DFT results

r2SCAN molecular dynamics run on initially clean Al(110) surface with O at a coverage of 2.2 × 10¹⁴ cm⁻², recoil ejection of Al from the surface, 0 K, 0.90 nm² cell, one trajectory: Al kicked outward along the normal with 8.335 eV, 6 Al-Al and 2 Al-O bonds to the surface, 1.29 Å below the topmost atom finished: local moment μ_Al (within atomic spheres, t = 71.41 fs) = 0.00 Bohr magnetons, local moment μ_Al (within atomic spheres, t = 83.03 fs) = 0.00 Bohr magnetons, local moment μ_Al (within atomic spheres, t = 99.32 fs) = 0.00 Bohr magnetons, local moment μ_Al (within atomic spheres, t = 119.92 fs) = 0.09 Bohr magnetons, local moment μ_Al (within atomic spheres, t = 149.8 fs) = 0.10 Bohr magnetons